Calculated properties

Calculations on tetragonal GaNiCa (P4/nmm) with DFT (r2SCAN) yield a D(EF) of 0.72 per eV per atom.

With r²SCAN + spin-orbit coupling, we obtain for orthorhombic TaS2Br (Cmcm) a SOC-induced valence-band spin splitting of 0.00 meV, an α (VB spin splitting) of 0.00 eV Å, a spin splitting of the conduction band of 0.00 meV and a CB spin-splitting coefficient α of 0.00 eV Å.

With DFT (r2SCAN), we obtain for orthorhombic NbTa2Si6 (C222) a smallest silicon–silicon separation d_min of 2.55 Å, a shortest Nb–Si distance of 2.60 Å and a shortest Ta–Si distance of 2.60 Å.

Calculations on tetragonal RhBa2N (P4/mmm) with r²SCAN+rVV10 yield a magnetic moment of 0.12 μB per atom.